Calculated properties

1. TaN (space group P-6m2), free-standing 0.72 nm thick (0001) film, 5 atomic layers, both faces Ta-terminated, with 6.7 F atoms/nm² adsorbed in an ordered layer on the top face, 300 K, current along [11-20]: DFT-r2SCAN (remark: not checked against measurements; magnetic here, unlike the bulk, perhaps spuriously; functionals differ widely on its moments; not relaxed again in its lowest spin state; another spin state competes) Sharvin conductance per unit width 4.08 G₀/nm, Sharvin conductance per unit cross section GSh/A 0.438 ×10¹⁵ S/m², Sharvin conductance per unit area relative to the bulk value 12.3, bulk-normalized conductivity (CRTA, same τ as bulk) 11.3, ratio of majority-spin to total ballistic conductance 27 %, ballistic conductance normalised by that of the bare film for the same transport direction 0.669